amorphous Si₃N₄ slab terminated by NH₂ (4.3 nm⁻²) and NH (4.3 nm⁻²), surface N atom (bonded to 3 Si; 3.7 Å below the adsorbate-free surface's top heavy atom) beside intact adsorbed ZrCp(NMe2)3, θ = 0.86 nm⁻² / r2SCAN ΔSCF on r2SCAN+rVV10 geometries (remark: its lab check passed, but had no case like this; one small patch, and a learned potential made the glass; the surface is metastable, as it has a lower form; partly dissociated, with a bond stretched by over 18%; a bond of the surface opens) / core-level N 1s binding energy (from the vacuum level of the adsorbate-free surface, calibrated to one measured line) 401.24 eV / core-level N 1s binding-energy shift (relative to the substrate's own line) 0.22 eV / initial-state part of the N 1s shift (relative to the substrate's own line) 0.47 eV / final-state (screening) part of the N 1s shift (relative to the substrate's own line) -0.25 eV
α-cristobalite SiO2(101) with 4.9 single silanols per nm², N atom (in Cl3H3MoN2; bonded to H, N and Mo) of the adsorbed product of the step O-MoCl4* + N2H4 → O-MoCl3(NHNH2)* + HCl (earlier: MoCl5 binds at O-H and loses Cl as HCl), coverage 0.61 per nm² / r2SCAN ΔSCF on r2SCAN+rVV10 geometries (remark: its lab check passed, but had no case like this; the product may have lower forms) / core-level N 1s binding energy (from the vacuum level of the adsorbate-free surface, calibrated to one measured line) 405.82 eV
a-HfO₂ functionalized with OH at 6.7 groups/nm², N atom (in C8H25N4Sn; bonded to 2 C and Sn; accepting an H bond from O) of reacted Sn(NMe2)4 (turned into C8H25N4Sn (with H from the slab, on Hf and O)), θ = 0.84 nm⁻² / PBEsol ΔSCF on r2SCAN+rVV10 geometries (remark: its lab check passed, but had no case like this; one small patch, and a learned potential made the glass; other products may be lower) / core-level N 1s binding energy (from the vacuum level of the adsorbate-free surface, calibrated to one measured line) 402.93 eV